First-principles data

- TaSi<sub>2</sub> (tantalum disilicide) (P6<sub>2</sub>22), migration of the boron interstitial: PBEsol on rescaled r2SCAN geometries (remark: not checked against measurements; by separate channels that join only at a higher energy) activation energy for migration in the (001) plane neglecting zero-point energy 1.99 eV, ZPE-corrected (001) in-plane migration barrier (ZPE from r2SCAN) 1.96 eV
- Al<sub>3</sub>Ni<sub>2</sub> (P-3m1), migration of the nitrogen interstitial: r²SCAN (remark: not checked against measurements; the lowest interstitial has a host atom off its site, which may take a high barrier to reach; in the undisturbed crystal it would dissolve less, bind to vacancies more strongly and perhaps move faster; the barrier within one plane is at rougher settings; one hop wasn't confirmed by a DFT saddle, so a barrier may be higher; reaching this path from the most stable site may cost more) activation energy for migration in the (001) plane neglecting zero-point energy 0.71 eV, energy barrier to diffusion parallel to the (001) plane including zero-point vibrational energy 0.68 eV
- Ta<sub>2</sub>C (ditantalum carbide) (P-3m1), migration of the boron interstitial: RPBE on rescaled r2SCAN geometries (remark: not checked against measurements; a lower path may have been missed) activation energy for migration in the (001) plane neglecting zero-point energy 3.64 eV, ZPE-corrected (001) in-plane migration barrier (ZPE from r2SCAN) 3.60 eV
- MoSi<sub>2</sub> (moly disilicide) (I4/mmm), migration of the fluorine interstitial: PBEsol on rescaled r2SCAN geometries (remark: not checked against measurements) activation energy for migration in the (001) plane neglecting zero-point energy 0.37 eV, ZPE-corrected (001) in-plane migration barrier (ZPE from r2SCAN) 0.35 eV
- Ru (elemental ruthenium) (P6<sub>3</sub>/mmc), migration of the argon interstitial: RPBE on rescaled r2SCAN geometries (remark: not checked against measurements; the small cell strains the interstitial, raising its energy; the small cell strains the saddle, raising its energy) activation energy for migration in the (001) plane neglecting zero-point energy 0.81 eV, ZPE-corrected (001) in-plane migration barrier (ZPE from r2SCAN) 0.79 eV